r2SCAN predicts that B1-phase AlN with B occupying 16.7% of cation sites (unstressed, disorder represented by a single Al40B8N48 quasirandom cell) (remark: not checked against measurements) has a lattice constant a of 4.047 Å.
PBEsol (partly with r²SCAN force constants) + T-matrix and Boltzmann transport gives a substitutional Si impurity at the Ga site in ZnInGaO4 (zinc indium gallium oxide) [R3m] (ordered structure, +1 charge state, defect concentration 1×10²⁰ cm⁻³, 300 K, RTA, electron-phonon scattering neglected) (remark: the same calculation in r2SCAN missed its lab check on dopants that give free carriers; the defect's scattering is probably a little low; the real, disordered material conducts heat much less well) a phonon frequency (below which 50% of the heat is carried) of 1.6 THz and a phonon mean free path (below which 50% of the heat is carried) of 200 nm.
optB88-vdW//rev-vdW-DF2 gives IrF6 adsorbed on the Ir(111) surface precovered with 7.8 × 10^14 Si atoms/cm² (slab cell with a surface area of 1.03 nm²) (remark: the same calculation in rev-vdW-DF2 missed its lab check on clean surfaces; the surface itself rearranges; an adsorbed state may be short-lived; it may split as it lands; it binds differently on the clean surface) a change in adsorption energy from the clean surface (positive if weaker) of -2.19 eV.
RPBE//rev-vdW-DF2 predicts that cyclo[CH2CH2CH2CH2CH2]/tetragonal MoSi2(112) (Si-terminated) (remark: the same calculation in rev-vdW-DF2 missed its lab check) has an adsorption energy (negative if bound) of 0.22 eV and a formation energy (against CH4(g) and H2(g)) of 4.32 eV.
transition-state theory on r²SCAN+rVV10 gives SiH2I2 adsorbed on a full inhibitor layer of butanethiol (bound by BuSH → C4H9* + S* + ½ H2; 2.7 per nm²), less one molecule per cell, on W (110), bare (supercell area 1.48 nm², p_gas = 10 Pa) (remark: not checked against measurements; with estimated vibrations) a log10 of the equilibrium fractional coverage by the intact molecule, ignoring reactions (400 °C) of 0.0.
scalar-relativistic r²SCAN predicts that a two-atom system of uncharged Al and Cl in free space (lowest electronic state found, positive when Cl carries the partial positive charge) has a dipole moment (0.125 Å apart) of 2.24 D, a dipole moment (0.15 Å apart) of 2.31 D, a dipole moment (0.2 Å apart) of 2.54 D, a dipole moment (0.25 Å apart) of 2.71 D, a dipole moment (0.3 Å apart) of 2.46 D and a dipole moment (0.35 Å apart) of -1.49 D.
ωB97M-V//r²SCAN+rVV10 predicts that the reaction H2(g) + Cl* → H* + HCl(g) (exchange with a surface group; the two bonds swap partners) at a surface Sn atom next to Ge on Cl-covered Ge(001)-2×1 (2.56 nm² cell) (remark: not checked against measurements) has an adsorption energy before reaction (negative if bound) of -0.05 eV, a reaction energy (from the separated reactants to the separated products) of 0.60 eV, a reaction energy (from the separated reactants to the adsorbed products, before desorption) of 0.40 eV and a desorption energy of the gaseous product of 0.20 eV.
rev-vdW-DF2 gives an ordered monolayer of the phosphonic acid C10H6F17O3P (R-PO(OH)2 → RPO3H* + H*, R = 1H,1H,2H,2H-perfluorodecyl, H* on a surface anion) on bare monoclinic HfO2(001) (2.53 molecules per nm², 2 per cell) (remark: not checked against measurements; protons moved, so the layer isn't quite the equation's product; includes a rearrangement of the surface) a reaction energy per molecule (from the uncoated surface and the gas, negative if favourable) of -4.49 eV and a reaction energy per area (from the uncoated surface and the gas, negative if favourable) of -11.3 eV/nm².